[hybrid DFT (HSE06)] Lu3CuO6 [P-1], +3% uniaxial strain along [100]: longest O–X distance (X = first-shell neighbor) = 2.252 Å, strain averaged over the two transverse directions = -0.944 %
[MACE-MPA-0 (machine-learned potential)] K2Li4BiSb [Pmm2], -2.25% uniaxial strain along [001]: volume per atom = 28.4 Å^3/atom
[SCAN+rVV10] tetragonal calcium lutetium aluminum oxide CaLu2AlO [P4/mmm]: D(E) averaged from about 0.2 eV below to about 0.2 eV above E_F = 0.425 states/eV per atom
[hybrid DFT (HSE06)] SrSiAs2 [I-42d]: computed energy band gap = 1.45 eV
[DD-RSH-CAM] cadmium telluride CdTe, +2% biaxial strain in (110), no Poisson relaxation: computed minimum direct energy gap = 1.516 eV; vs observed: unstrained CdTe (sphalerite, F-43m): band gap 1.5 eV (at Γ)
[DFT-PBEsol] orthorhombic rubidium gold chloride Rb3AuCl2 [Immm]: computed energy band gap = 3.27 eV
[HISS] rhombohedral Al1 Ga4 P2 Sb3 [R3m], at the lattice parameters of Ga4AlP2As3: computed minimum direct energy gap = 0.796 eV
[PET-OMAD-S (machine-learned potential)] tetragonal Au1 Li5 O2 Te1 [P4/mmm]: VRH shear modulus G = 17.03 GPa, Hill-averaged Young's modulus = 45.59 GPa, elastic constant C11 = 73.17 GPa, elastic constant C12 = 24.54 GPa, elastic constant C13 = 38.74 GPa, elastic constant C33 = 76.69 GPa
[hybrid DFT (HSE06)] hexagonal Zr-Pt-Sn compound ZrPtSn [P-62m] (remark: without LO-TO splitting): top zone-centre optical mode = 208 cm-1
[DFT-PBEsol] orthorhombic cobalt aluminum lead silicide Co2Al2PbSi [Imma]: bulk elastic modulus = 116 GPa
[DFT (r2SCAN)] rhombohedral rubidium iridium fluoride RbIrF6 [R-3m], at the lattice parameters of KIrF6: lowest optical-branch frequency at the BZ center (negative for an imaginary mode) = -101.9 cm-1
[DFT (LDA)] tetragonal Ni-Au-Cd compound Ni2AuCd [P4/mmm]: volume per atom = 13.6 Å^3/atom